DFT results

LaIrCd (Cmcm, no. 63) was studied in r2SCAN, where its average Bader volume per La atom equals 21.3 Å3, its average Bader volume per Ir atom equals 24.4 Å3 and its average Bader volume per Cd atom equals 26.6 Å3.